Computed values

* Hf4O7(CO3) (#4): r²SCAN magnetic moment 0.00 Bohr magnetons per atom
* CaCdHf2O6 (#146): r²SCAN magnetic moment 0.00 Bohr magnetons per atom
* CuAlSnGeN4 (I-4): r²SCAN magnetic moment 0.00 Bohr magnetons per atom
* AuSO4 (#61): HSE06+D3 magnetic moment 0.00 Bohr magnetons per atom
* BaHg6In14Se14 (P-6): r2SCAN+rVV10 magnetic moment 0.00 Bohr magnetons per atom
* Cs2Sn2WN4 (#148): r2SCAN+rVV10 magnetic moment 0.00 Bohr magnetons per atom
* Pb16PdZr3Ti12O48 (#6): r2SCANh magnetic moment 0.00 Bohr magnetons per atom
* Ca3Pd15Bi2 (#194): r²SCAN magnetic moment 0.00 Bohr magnetons per atom
* K3La(O2)3 (P213): HSEsol magnetic moment 0.00 Bohr magnetons per atom
* Zr4In2GaN2 (#156): r²SCAN magnetic moment 0.00 Bohr magnetons per atom
* Zr5Sn2Si (#140): r²SCAN magnetic moment 0.00 Bohr magnetons per atom
* V5S8 (#10): r²SCAN magnetic moment 0.68 Bohr magnetons per atom